Simulation summary

| crystal | space group | system | theory | remark | result |
|---|---|---|---|---|---|
| Au2Ag8In | C2/m | (001)-oriented surface, thickness t = 18.7 Å | DFT (PBEsol) | - | density of states within about 0.2 eV of the Fermi energy 0.276 states/eV per atom |
| Mg4Zr5 | I4/mmm | (100) surface, 14.1 Å film | r2SCAN meta-GGA | - | density of states within about 0.2 eV of the Fermi energy 1.087 states/eV per atom |
| BaCaFeN2 | C2/m | - | r2SCAN meta-GGA | not the ground state | density of states within about 0.2 eV of the Fermi energy 0.143 states/eV per atom; electron spin polarization in an energy window around E_F -29.22 %; largest on-site spin moment 2.320 μB |
| BaAuO2 | P6_3/mmc | (11-20)-oriented surface, thickness t = 8.4 Å | r2SCAN+D3(BJ) | doubtful: a missing or small moment may come from starting with too little spin, or none | density of states within about 0.2 eV of the Fermi energy 1.629 states/eV per atom |
| TiPd2Sn | I4/mmm | (100)-oriented surface, thickness t = 4.3 Å | rev-vdW-DF2 | - | density of states within about 0.2 eV of the Fermi energy 0.835 states/eV per atom |
| PuMn2Si2 | I4/mmm | - | OFR2 | - | density of states within about 0.2 eV of the Fermi energy 0.988 states/eV per atom; electron spin polarization in an energy window around E_F 63.61 %; largest on-site spin moment 4.710 μB |
| BaAuGa2 | Cmcm | (001) surface, 14.4 Å film | TASK | - | density of states within about 0.2 eV of the Fermi energy 0.440 states/eV per atom |
| In3B2PAs4 | Imm2 | - | DFT-LDA | - | density of states within about 0.2 eV of the Fermi energy 0.054 states/eV per atom |
| ScCoBN | P4/nmm | - | vdW-DF3-opt2 | - | density of states within about 0.2 eV of the Fermi energy 0.300 states/eV per atom |
| Sc2Fe2CSn2 | C2/m | (010)-oriented surface, thickness t = 8.4 Å | HSE06 hybrid DFT | - | density of states within about 0.2 eV of the Fermi energy 0.283 states/eV per atom; electron spin polarization in an energy window around E_F 0.14 %; largest on-site spin moment 2.975 μB |
| LaCoC2 | Amm2 | - | BEEF-vdW | - | density of states within about 0.2 eV of the Fermi energy 0.386 states/eV per atom; Fermi velocity averaged over the Fermi surface 1.862 10⁵ m/s |
| MgZrCo | Cmcm | (110)-oriented surface, thickness t = 12.4 Å | r2SCAN meta-GGA | - | density of states within about 0.2 eV of the Fermi energy 0.751 states/eV per atom |
| Hf2Zn3 | - | (001) surface slab, thickness ≈ 8 Å | HISS | - | density of states within about 0.2 eV of the Fermi energy 0.725 states/eV per atom |
| TiCo2Al3 | P4/mmm | (110)-oriented surface, thickness t = 4.0 Å | r2SCAN meta-GGA | - | density of states within about 0.2 eV of the Fermi energy 0.591 states/eV per atom; largest on-site spin moment 1.307 μB |
| MnFe4Ni | Amm2 | (010)-oriented surface, thickness t = 8.5 Å | HSE06 hybrid DFT | - | density of states within about 0.2 eV of the Fermi energy 0.225 states/eV per atom; electron spin polarization in an energy window around E_F -12.91 %; largest on-site spin moment 4.194 μB |
| MoB | - | (100) surface slab, ≈8 Å thick, Mo → Fe substitution at the outermost Mo sites | optB86b-vdW | - | density of states within about 0.2 eV of the Fermi energy 0.497 states/eV per atom; electron spin polarization in an energy window around E_F -31.26 %; largest on-site spin moment 1.850 μB |
| Zr6NbRh5 | Immm | (001)-oriented surface, thickness t = 13.7 Å | r2SCAN meta-GGA | - | density of states within about 0.2 eV of the Fermi energy 0.709 states/eV per atom |
| Zr3Mn2Zn | P4/mmm | (110)-oriented surface, thickness t = 4.5 Å | r2SCAN+SOC | - | density of states within about 0.2 eV of the Fermi energy 0.797 states/eV per atom; largest on-site spin moment 2.936 μB; magnitude of the largest atomic orbital magnetic moment 0.018 μB |
| Y2ZnIn | P4/mmm | - | HSE06 hybrid DFT | - | density of states within about 0.2 eV of the Fermi energy 0.520 states/eV per atom; Fermi velocity averaged over the Fermi surface 4.579 10⁵ m/s |
| Au4Al | I4/m | - | r2SCAN meta-GGA | - | density of states within about 0.2 eV of the Fermi energy 0.275 states/eV per atom |
| GdHg | Pm-3m | (110)-oriented surface, thickness t = 15.7 Å | HSE06 hybrid DFT | - | density of states within about 0.2 eV of the Fermi energy 0.636 states/eV per atom; electron spin polarization in an energy window around E_F 15.59 %; largest on-site spin moment 7.451 μB |
| Co2Pt6Ni | Fmmm | (010)-oriented surface, thickness t = 16.8 Å | BEEF-vdW | - | density of states within about 0.2 eV of the Fermi energy 1.013 states/eV per atom; electron spin polarization in an energy window around E_F -53.74 %; largest on-site spin moment 2.059 μB |
| RhCu5 | Cmmm | (100)-oriented surface, thickness t = 3.7 Å | DFT (PBEsol) | doubtful | density of states within about 0.2 eV of the Fermi energy 0.682 states/eV per atom |
| Mg2Sn5 | P4/mbm | (100)-oriented surface, thickness t = 10.4 Å | EV93 | doubtful | density of states within about 0.2 eV of the Fermi energy 0.458 states/eV per atom |